GGA-PBEsol gives Hf2Mo3Pt [R-3m] (remark: without LO-TO splitting) a highest Γ-point phonon frequency of 304 cm^-1. SOGGA gives BiBr6CdCs [P312] (remark: without LO-TO splitting) a highest Γ-point phonon frequency of 164 cm^-1. GGA-PBEsol predicts that Ag2O2Pb [C2/c] (remark: without LO-TO splitting) has a highest Γ-point phonon frequency of 481 cm^-1. r²SCAN gives Cs2F6Pb [P-3m1] (under 3 GPa) (remark: without LO-TO splitting) a highest Γ-point phonon frequency of 517 cm^-1. r²SCAN gives AlPd2Ta [P4/mmm] (remark: without LO-TO splitting) a highest Γ-point phonon frequency of 300 cm^-1. GGA-PBEsol predicts that cubic F6MnZr (biaxial ε∥ = -0.5%, (001) plane) (remark: without LO-TO splitting) has a highest Γ-point phonon frequency of 635 cm^-1. r²SCAN predicts that GaNZr2 [R-3m] (remark: without LO-TO splitting) has a highest Γ-point phonon frequency of 503 cm^-1. PET-OMAD-S (machine-learned potential) predicts that CaTe2 [I4/mcm] (remark: without LO-TO splitting) has a highest Γ-point phonon frequency of 182 cm^-1. r²SCAN gives LuMn2Si2 [I4/mmm] (remark: doubtful; without LO-TO splitting) a highest Γ-point phonon frequency of 396 cm^-1. PET-MAD-S 1.6 (machine-learned potential) predicts that AuCa2IO2 [R-3m] (remark: without LO-TO splitting) has a highest Γ-point phonon frequency of 605 cm^-1. r²SCAN predicts that CaBe2N2 [I4/mcm] (remark: without LO-TO splitting) has a highest Γ-point phonon frequency of 1099 cm^-1. HSE predicts that MgO6SrWY [Cm] (remark: without LO-TO splitting) has a highest Γ-point phonon frequency of 800 cm^-1. GGA-PBEsol predicts that Cu4Nb [I4/m] (remark: without LO-TO splitting) has a highest Γ-point phonon frequency of 249 cm^-1. r²SCAN gives Cs2YbCl4 [I4/mmm] (at 1.5 GPa) (remark: without LO-TO splitting) a highest Γ-point phonon frequency of 280 cm^-1. SevenNet-0+D3(BJ) (machine-learned potential) predicts that Al2AsPSe8 [C2] (remark: without LO-TO splitting) has a highest Γ-point phonon frequency of 360 cm^-1. SevenNet-l3i5 (machine-learned potential) predicts that B3AlN3As [Amm2] (at 1.5 GPa) (remark: without LO-TO splitting) has a highest Γ-point phonon frequency of 1043 cm^-1. LDA predicts that OTi3 [R-3c] (remark: without LO-TO splitting) has a highest Γ-point phonon frequency of 583 cm^-1. PET-OMAD-S (machine-learned potential) predicts that Al2As3Ga [R3] (remark: without LO-TO splitting) has a highest Γ-point phonon frequency of 349 cm^-1. PET-OMat-S (machine-learned potential) gives Al3Co2Nb3 [P-62m] (remark: without LO-TO splitting) a highest Γ-point phonon frequency of 311 cm^-1. rVV10 predicts that Cd4SSeTe2 [Pmm2] (remark: without LO-TO splitting) has a highest Γ-point phonon frequency of 216 cm^-1. PET-OMat-S+D3(BJ) (machine-learned potential) gives CdCu2GeTe4 [I-42m] (+1.6% [001] uniaxial strain) (remark: without LO-TO splitting) a highest Γ-point phonon frequency of 227 cm^-1. r²SCAN predicts that Al5N2PAs2 [Cm] (remark: without LO-TO splitting) has a highest Γ-point phonon frequency of 645 cm^-1. CHGNet 0.3.0 (machine-learned potential) predicts that Au5Ti [Cmmm] (under 15 GPa) (remark: without LO-TO splitting) has a highest Γ-point phonon frequency of 175 cm^-1. HISS predicts that Ag5Sr [P6/mmm] (remark: without LO-TO splitting) has a highest Γ-point phonon frequency of 172 cm^-1.